First-principles data

Compound, Space group, Case, Functional, Result
Hg2CdSe2S, Cm, -, HSE06, theoretical electronic band gap 0.52 eV
CdI2-type silicon(IV) sulfide, "P-3m1, #164", orbitals: S Si, r²SCAN+D3, proportion of sulfur p states at the bottom of the conduction band of a free-standing single layer 39 %; Si s contribution to the monolayer conduction band minimum 43 %; proportion of silicon p states at the bottom of the conduction band of a free-standing single layer 0.00 %
Rh3SnB, I4/mcm, -, r2SCAN, compression modulus 217 GPa
AgAu4, "I4/m, #87", -, r²SCAN+rVV10, average volume per atom 17.2 Å^3/atom